compound; system; functional; remark; result
gas-phase dissociation Sr(allyl)2⁻ → Sr(allyl) + allyl⁻; -; ωB97M-V//ωB97X-D3(BJ); not checked against measurements; dissociation energy at 0 K 2.32 eV
aqueous [CuF3(H2O)]⁻ ion; square planar, doublet; ωB97M-V/SMD//B3LYP-D4 with no outer waters; -; "intrinsic atomic orbital charge on Cu 1.48 e; mean intrinsic atomic orbital charge per F ligand -0.85 e; intrinsic atomic orbital charge on the water ligand 0.08 e; intrinsic atomic orbital charge on the most positive H 0.434 e; spin population on Cu 0.76"
the gas-phase dissociative electron attachment e⁻ + Ir(C5Me5)(C2H4)2 → Ir(C2H4)2⁻ + C5Me5; -; r2SCAN-D4//ωB97X-D3(BJ); not checked against measurements; thermochemical threshold energy at 0 K 2.80 eV
added Ru atom in a-La2Si2O7; charge state +2, averaged over cells; r2SCAN+rVV10 on r2SCAN geometries; "not checked against measurements; a learned potential made the glass"; barrier to migrate 10 Å from its lowest site 2.81 eV